Crystal, Space group, Case, Theory, Remark, Highest-frequency Γ mode without LO–TO splitting [cm-1]
In3GaSb2As6, P3m1, -, GGA-PBEsol, without LO-TO splitting, 233
Cd3Zn2Te5, R3m, "+3% uniaxial deformation along [11-20], cell otherwise fixed", Stillinger-Weber (force field), without LO-TO splitting, 258
lutetium tantalate (LuTaO4), Cmcm, -, r²SCAN, without LO-TO splitting, 916
Ga2AlBSb4, P3m1, "(0001) plane strained biaxially by +2%, remaining dimensions unchanged", MACE-MPA-0 (machine-learned potential), without LO-TO splitting, 436
KLuSe2, P-3m1, "(10-10) plane strained biaxially by +2%, remaining dimensions unchanged", GGA-PBEsol, without LO-TO splitting, 177
Li2ZnSiSe2S2, C2, -, r²SCAN, without LO-TO splitting, 499
Cd4SSe2Te, P-4m2, -, PBEsol+D3(BJ)-ATM, without LO-TO splitting, 263
Ca2IrSi, Amm2, -, PET-OMAD-S (machine-learned potential), without LO-TO splitting, 403